crystal & case & functional & remark & result \\
\hline
reaction Al(C2H5)(Cp)* → Al(C2H5)* + (Cp)* on Al-terminated NiAl(100) & - & optB88-vdW//rev-vdW-DF2 & this method puts whole depositions too far uphill; an adsorbate's ring lies on the surface, and has nearly left its metal & ΔE$_{r}$ (each adsorbed species calculated separately) -1.03 eV \\
elementary step Hf(NH$_{3}$)Cl$_{4}$* → Hf(NH$_{3}$)Cl$_{3}$* + Cl* at the Hf/N-terminated (100) surface of HfN & - & optB88-vdW//rev-vdW-DF2 & this method puts whole depositions too far uphill & ΔE$_{r}$ (each adsorbed species calculated separately) 0.70 eV \\
formation of CHOH* and O* from HCOOH* on the Rh(111) slab with Cp preadsorbed at a surface density of 1.3 nm⁻² & A = 1.57 nm² & RPBE//rev-vdW-DF2 & not checked against measurements & ΔE$_{r}$ (each adsorbed species calculated separately) 0.47 eV \\
the reaction SiH2I* → SiH2* + I* on Si-terminated HfSi(210) (axes b < c < a) & - & r2SCAN+rVV10//rev-vdW-DF2 & not checked against measurements & ΔE$_{r}$ (each adsorbed species calculated separately) -0.27 eV \\
SiH$_{2}$Cl$_{2}$(ads) → SiHCl$_{2}$(ads) + H(ads) on Si-terminated NbSi$_{2}$(10-12), CH$_{3}$-precovered at 7.8 nm⁻² & A = 1.53 nm² & optB88-vdW//rev-vdW-DF2 & not checked against measurements; the surface itself rearranges; it may split as it lands; may include a further rebuilding of the surface & ΔE$_{r}$ (each adsorbed species calculated separately) -0.33 eV \\
elementary step Al(CH$_{3}$)$_{2}$ClF* → Al(CH$_{3}$)$_{2}$F* + Cl* at the Al/Ru-terminated (110) surface of RuAl & - & rev-vdW-DF2 & this method puts whole depositions too far uphill; an adsorbate has partly split & ΔE$_{r}$ (each adsorbed species calculated separately) -0.43 eV \\
the reaction Si2H6* → 2 SiH3* on Ru(10-15) precovered with 2.4 Me-amd per nm² & 1.69 nm² cell, Me-amd: N,N'-dimethylacetamidinate & RPBE//rev-vdW-DF2 & not checked against measurements; an adsorbate has partly split; an adsorbed state may be short-lived; it may split as it lands & ΔE$_{r}$ (each adsorbed species calculated separately) -1.23 eV \\
clean AlN(10-10) slab & reaction Zn(C2H5)2(g) → ZnC2H5* + C2H5* (dissociative adsorption; ZnC2H5 goes to the N atom and C2H5 to the Al atom) at two bonded surface atoms (bare Al and bare N), simulation cell of area 1.23 nm² & HSE06-D3(BJ)//r2SCAN+rVV10 & not checked against measurements & product energy relative to the isolated reactants -2.91 eV \\